Simulation summary

We ran r²SCANh on orthorhombic TlVO3 in Pbcm and found that its calculated band gap is 3.78 eV.